Calculated properties

crystal	space group	system	method	remark	electron affinity (semilocal DFT) [eV]	IE (semilocal DFT) [eV]	observed
TaBO4	I41/amd	(101) surface	DFT-r2SCAN	-	3.31	7.36	-
BiMg2O6As(130) surface	Cmcm	-	r2SCAN+rVV10	about 0.6 eV more on a face of like energy	2.97	7.03	-
stannite CuZn2InS4	I-42m	(110) surface	r2SCAN+rVV10	-	4.22	5.52	-
Ba6SrZrB6O18(11-20) surface	R-3	-	r2SCAN+rVV10	about 1.2 eV more on a face of like energy	-0.77	3.94	-
strontium calcium scandium oxide (SrCa2Sc6O12)	P-3	(01-11) facet	r2SCAN+rVV10	about 1.9 eV less on a face of like energy; a learned potential puts a cut that couldn't be used 0.46 J/m² lower; the crystal distorts in a learned potential	1.79	5.31	-
cubic BAs	F-43m	(110) surface	r2SCAN+rVV10	-	3.88	5.22	-
8H-ZnS	P63mc	(11-20) surface	r2SCAN+rVV10	-	3.61	6.33	ZnS (phase not stated): ionisation energy = 7.6 eV; ZnS (zincblende, F-43m): electron affinity = 3.9 eV
ullmannite-type IrBiSe(100) surface	-	-	r2SCAN+rVV10	about 0.3 eV less on a face of like energy	4.17	5.12	-
strontium gallium tantalum oxide (Sr2GaTaO6)	I4/m	(001) facet	r2SCAN+rVV10	from the mean of two faces 2.2 eV apart; about 1.9 eV more on a face of like energy	0.81	5.44	-
Ra3Er2O5Cl2	I4/mmm	(001) surface	DFT-r2SCAN	4f levels left out	1.09	5.54	-
Al4SnC4	P63mc	(10-10) surface	r2SCAN+rVV10	a learned potential puts a cut that couldn't be used 0.39 J/m² lower	3.62	4.60	-
ordered In1.5Al0.5O3(21-34) surface	R-3	-	r2SCAN+rVV10	-	4.04	6.41	-
bismuth oxide (BiO2)	C2/c	(110) facet	r2SCAN+rVV10	-	3.85	5.71	-
CdI2-type HfS2(0001) surface	-	-	r2SCAN+rVV10	-	5.27	6.35	-
potassium platinum telluride (K2PtTe2)	Immm	(011) facet	r2SCAN+rVV10	-	2.57	3.57	-
barium titanium oxide (BaTi4O9)	Pmmn	(001) facet	r2SCAN+rVV10	-	4.35	7.59	-